DFT results

monoclinic BiCrF5 (No. 15) by r²SCAN+U => quadrupole coupling size (Cr) 15.5 MHz, highest NQR line (Cr) 7.80 MHz
PbBiO(AsO4) (C2/m) by r²SCAN => electron mass (at 12° from a) 0.29 m_e, electron mass (along b) 0.41 m_e, electron mass (at 12° from the normal to the ab plane) 2.1 m_e
monoclinic C26H30N4O9 (No. 5) by r²SCAN+rVV10 => energy of formation -0.20 eV per atom
orthorhombic Li2Tl2GeTe4 (No. 42) by r²SCAN + spin-orbit coupling => r2SCAN gap with the coupling 0.62 eV